DFT results

r²SCAN+rVV10 predicts that Ba2ScHfS6 in Fm-3m has an electrons per atom (filled shells, Ba 5p) of 6.0, a band centre from the Fermi level (filled shells, Ba 5p) of -12.49 eV, an electrons per atom (filled shells, Sc 3d) of 1.8, an electrons per atom (filled shells, Hf 5d) of 2.8, an electrons per atom (filled shells, S 3p) of 4.9 and a band centre from the Fermi level (filled shells, S 3p) of -2.01 eV. r²SCAN+rVV10 predicts that Y2PtTe in R-3m has an electrons per atom (filled shells, Te 5p) of 4.6 and a band centre from the Fermi level (filled shells, Te 5p) of -3.48 eV. r2SCAN meta-GGA predicts that Ta3Fe8Al in P3m1 has an electrons per atom (filled shells, Ta 5d) of 4.1, a band centre from the Fermi level (filled shells, Ta 5d) of -2.73 eV, an electrons per atom (filled shells, Fe 3d) of 6.8, a band centre from the Fermi level (filled shells, Fe 3d) of -2.63 eV, an electrons per atom (filled shells, Al 3p) of 2.6 and a band centre from the Fermi level (filled shells, Al 3p) of -3.72 eV. r²SCAN+rVV10 predicts that K4LaY3Te8 in R-3m has an electrons per atom (filled shells, Te 5s) of 1.7, a band centre from the valence band top (filled shells, Te 5s) of -9.99 eV, an electrons per atom (filled shells, Te 5p) of 4.8 and a band centre from the valence band top (filled shells, Te 5p) of -1.58 eV. r2SCAN meta-GGA gives Sc5Rh4Si6 in Immm an electrons per atom (filled shells, Sc 3d) of 1.9, a band centre from the Fermi level (filled shells, Sc 3d) of -2.02 eV, an electrons per atom (filled shells, Rh 4d) of 8.4, a band centre from the Fermi level (filled shells, Rh 4d) of -3.03 eV, an electrons per atom (filled shells, Si 3p) of 3.0 and a band centre from the Fermi level (filled shells, Si 3p) of -3.35 eV. r2SCAN meta-GGA gives La2PtO2 in I4/mmm an electrons per atom (filled shells, O 2p) of 4.6 and a band centre from the valence band top (filled shells, O 2p) of -3.00 eV. r²SCAN+U+rVV10 predicts that RbTlWBr6 in P-31c has an electrons per atom (filled shells, Br 4p) of 5.4 and a band centre from the valence band top (filled shells, Br 4p) of -2.24 eV. r2SCAN meta-GGA gives Sr2Pd6AlAs in R-3m an electrons per atom (filled shells, Pd 4d) of 9.4, a band centre from the Fermi level (filled shells, Pd 4d) of -2.57 eV, an electrons per atom (filled shells, Al 3p) of 2.2, a band centre from the Fermi level (filled shells, Al 3p) of -2.49 eV, an electrons per atom (filled shells, As 4s) of 1.5 and a band centre from the Fermi level (filled shells, As 4s) of -11.93 eV. r2SCAN meta-GGA predicts that Rh2Zn in C2/m has an electrons per atom (filled shells, Rh 4d) of 8.4, a band centre from the Fermi level (filled shells, Rh 4d) of -2.72 eV, an electrons per atom (filled shells, Zn 3d) of 10 and a band centre from the Fermi level (filled shells, Zn 3d) of -7.16 eV. r²SCAN+rVV10 predicts that C17H19IN2O in P-1 has an electrons per atom (filled shells, N 2p) of 3.1, a band centre from the valence band top (filled shells, N 2p) of -4.64 eV, an electrons per atom (filled shells, I 5p) of 4.9 and a band centre from the valence band top (filled shells, I 5p) of -2.28 eV. r2SCAN meta-GGA gives Sc6Ni5Pd in Cmmm an electrons per atom (filled shells, Sc 3d) of 1.9, a band centre from the Fermi level (filled shells, Sc 3d) of -2.23 eV, an electrons per atom (filled shells, Ni 3d) of 8.9, a band centre from the Fermi level (filled shells, Ni 3d) of -2.07 eV, an electrons per atom (filled shells, Pd 4d) of 9.3 and a band centre from the Fermi level (filled shells, Pd 4d) of -3.98 eV. r2SCAN meta-GGA predicts that Na3Zn2O4 in Pnnm has an electrons per atom (filled shells, Zn 3d) of 9.9, a band centre from the Fermi level (filled shells, Zn 3d) of -4.78 eV, an electrons per atom (filled shells, O 2p) of 5.3 and a band centre from the Fermi level (filled shells, O 2p) of -1.76 eV. r2SCAN meta-GGA gives Sc6AgIn5 in P2/m an electrons per atom (filled shells, Sc 3d) of 1.9, a band centre from the Fermi level (filled shells, Sc 3d) of -1.60 eV, an electrons per atom (filled shells, Ag 4d) of 9.8, a band centre from the Fermi level (filled shells, Ag 4d) of -5.11 eV, an electrons per atom (filled shells, In 5s) of 1.2 and a band centre from the Fermi level (filled shells, In 5s) of -6.04 eV. r2SCAN meta-GGA predicts that GdTaSi in P4/nmm has an electrons per atom (filled shells, Gd 5d) of 2.2, a band centre from the Fermi level (filled shells, Gd 5d) of -1.89 eV, an electrons per atom (filled shells, Gd 4f) of 7.0, a band centre from the Fermi level (filled shells, Gd 4f) of -5.00 eV, an electrons per atom (filled shells, Ta 5d) of 4.0 and a band centre from the Fermi level (filled shells, Ta 5d) of -1.94 eV. r2SCAN meta-GGA gives La6Ir3Sn in P21/m an electrons per atom (filled shells, La 5d) of 2.1, a band centre from the Fermi level (filled shells, La 5d) of -2.20 eV, an electrons per atom (filled shells, La 4f) of 0.2, a band centre from the Fermi level (filled shells, La 4f) of -2.11 eV, an electrons per atom (filled shells, Ir 5d) of 8.0 and a band centre from the Fermi level (filled shells, Ir 5d) of -2.66 eV. r2SCAN meta-GGA predicts that CuMn2GeS4 in I-42m has an electrons per atom (filled shells, Cu 3d) of 9.7, a band centre from the Fermi level (filled shells, Cu 3d) of -2.36 eV, an electrons per atom (filled shells, Mn 3d) of 5.3, a band centre from the Fermi level (filled shells, Mn 3d) of -3.61 eV, an electrons per atom (filled shells, Ge 4s) of 1.6 and a band centre from the Fermi level (filled shells, Ge 4s) of -8.73 eV. r2SCAN meta-GGA predicts that Zr4SnS8 in R-3m has an electrons per atom (filled shells, Zr 4d) of 2.7, an electrons per atom (filled shells, Sn 5s) of 1.9, a band centre from the Fermi level (filled shells, Sn 5s) of -6.52 eV, an electrons per atom (filled shells, Sn 5p) of 1.4, an electrons per atom (filled shells, S 3p) of 4.6 and a band centre from the Fermi level (filled shells, S 3p) of -4.05 eV. r²SCAN+rVV10 gives K2As3 in Fmmm an electrons per atom (filled shells, K 3p) of 6.0, a band centre from the valence band top (filled shells, K 3p) of -14.84 eV, an electrons per atom (filled shells, As 4s) of 1.7, a band centre from the valence band top (filled shells, As 4s) of -10.88 eV, an electrons per atom (filled shells, As 4p) of 3.7 and a band centre from the valence band top (filled shells, As 4p) of -2.98 eV. r2SCAN meta-GGA gives NaAlH3 in Imm2 an electrons per atom (filled shells, Al 3p) of 2.1, a band centre from the valence band top (filled shells, Al 3p) of -2.17 eV, an electrons per atom (filled shells, H 1s) of 1.3 and a band centre from the valence band top (filled shells, H 1s) of -3.31 eV. r2SCAN meta-GGA gives Ca2LaNi6Zn9 in P6/mmm an electrons per atom (filled shells, Zn 3d) of 10 and a band centre from the Fermi level (filled shells, Zn 3d) of -7.51 eV. r2SCAN meta-GGA gives LaMnAlGe2 in I-4m2 an electrons per atom (filled shells, Al 3p) of 2.1, a band centre from the Fermi level (filled shells, Al 3p) of -4.51 eV, an electrons per atom (filled shells, Ge 4s) of 1.3, a band centre from the Fermi level (filled shells, Ge 4s) of -9.14 eV, an electrons per atom (filled shells, Ge 4p) of 3.0 and a band centre from the Fermi level (filled shells, Ge 4p) of -3.40 eV. r²SCAN+U gives CsCe2Br7 in Pnma an electrons per atom (filled shells, Cs 5p) of 6.0, a band centre from the valence band top (filled shells, Cs 5p) of -7.60 eV, an electrons per atom (filled shells, Ce 5d) of 1.6, an electrons per atom (filled shells, Ce 4f) of 1.2, a band centre from the valence band top (filled shells, Ce 4f) of -0.23 eV and an electrons per atom (filled shells, Br 4p) of 5.4. r2SCAN meta-GGA gives Ca2SiO4 in C2/c an electrons per atom (filled shells, Si 3p) of 0.9, a band centre from the valence band top (filled shells, Si 3p) of -3.79 eV, an electrons per atom (filled shells, O 2p) of 5.3 and a band centre from the valence band top (filled shells, O 2p) of -2.26 eV. r2SCAN meta-GGA gives Ba2PdH6 in Cmce an electrons per atom (filled shells, Ba 5p) of 6.0, a band centre from the valence band top (filled shells, Ba 5p) of -12.03 eV, an electrons per atom (filled shells, Pd 4d) of 9.3, a band centre from the valence band top (filled shells, Pd 4d) of -2.45 eV, an electrons per atom (filled shells, H 1s) of 1.4 and a band centre from the valence band top (filled shells, H 1s) of -2.29 eV. r2SCAN meta-GGA gives SrZrGeO5 in C2/c an electrons per atom (filled shells, Zr 4d) of 1.7, a band centre from the valence band top (filled shells, Zr 4d) of -2.71 eV, an electrons per atom (filled shells, Ge 4s) of 0.5, a band centre from the valence band top (filled shells, Ge 4s) of -6.64 eV, an electrons per atom (filled shells, Ge 4p) of 1.0 and a band centre from the valence band top (filled shells, Ge 4p) of -3.78 eV. r2SCAN meta-GGA gives HfNiP in P63/mmc an electrons per atom (filled shells, Hf 5d) of 3.2, a band centre from the Fermi level (filled shells, Hf 5d) of -3.13 eV, an electrons per atom (filled shells, Ni 3d) of 8.8, a band centre from the Fermi level (filled shells, Ni 3d) of -2.82 eV, an electrons per atom (filled shells, P 3p) of 3.8 and a band centre from the Fermi level (filled shells, P 3p) of -5.06 eV. r²SCAN+U gives olivine MnFeSiO4 an electrons per atom (filled shells, O 2p) of 5.2 and a band centre from the valence band top (filled shells, O 2p) of -4.63 eV. r²SCAN+rVV10 predicts that RbRaVS4 in P21/m has an electrons per atom (filled shells, Rb 4p) of 6.0, a band centre from the valence band top (filled shells, Rb 4p) of -9.88 eV, an electrons per atom (filled shells, V 3d) of 3.7, a band centre from the valence band top (filled shells, V 3d) of -2.24 eV, an electrons per atom (filled shells, S 3p) of 4.8 and a band centre from the valence band top (filled shells, S 3p) of -1.71 eV. r2SCAN meta-GGA predicts that Y3NiPt2Pb3 in P-62m has an electrons per atom (filled shells, Y 4d) of 2.0, a band centre from the Fermi level (filled shells, Y 4d) of -2.70 eV, an electrons per atom (filled shells, Ni 3d) of 8.9, a band centre from the Fermi level (filled shells, Ni 3d) of -1.92 eV, an electrons per atom (filled shells, Pt 5d) of 9.0 and a band centre from the Fermi level (filled shells, Pt 5d) of -3.48 eV. r2SCAN meta-GGA gives Ta4Nb3Fe in P4/mmm an electrons per atom (filled shells, Ta 5d) of 4.0, a band centre from the Fermi level (filled shells, Ta 5d) of -1.88 eV, an electrons per atom (filled shells, Nb 4d) of 4.3, a band centre from the Fermi level (filled shells, Nb 4d) of -1.78 eV, an electrons per atom (filled shells, Fe 3d) of 6.8 and a band centre from the Fermi level (filled shells, Fe 3d) of -2.09 eV. r2SCAN meta-GGA gives Ni5AgGa4 in P4/mmm an electrons per atom (filled shells, Ga 4p) of 2.4 and a band centre from the Fermi level (filled shells, Ga 4p) of -4.71 eV. r2SCAN meta-GGA gives VCo8 in I4/mmm an electrons per atom (filled shells, V 3d) of 3.9, a band centre from the Fermi level (filled shells, V 3d) of -2.80 eV, an electrons per atom (filled shells, Co 3d) of 7.8 and a band centre from the Fermi level (filled shells, Co 3d) of -2.94 eV.